Simulation summary

La2YO2 (I4/mmm), +3.6% uniaxial strain along [100], other dimensions held by HSE06 -> calculated bandgap energy 0.0 eV
Ru7Ge3Si (P-6m2) by PBEsol -> calculated bandgap energy 0.0 eV
ordered Ba0.25Sr0.75O2 (Pmm2) by evGW0@r²SCAN -> calculated bandgap energy 5.4 eV
Ga3AlTeSe3 (P3m1), +1.5% biaxial strain in the (0001) plane, other dimensions held by r²SCANh -> calculated bandgap energy 1.2 eV
Zr-Ru-Zn compound ZrRuZn5 (P4/mmm) by PBEsol -> calculated bandgap energy 0.0 eV
SrRuFeO6 (P-31c), -3% biaxial strain in the (0001) plane by HSE06 -> calculated bandgap energy 1.9 eV
C10H6O6 (C2/c), at 1.5 GPa by HSE06+D3 -> calculated bandgap energy 3.3 eV
NbCrTi4Si2C8 (Pm) by r²SCAN+rVV10 -> calculated bandgap energy 0.0 eV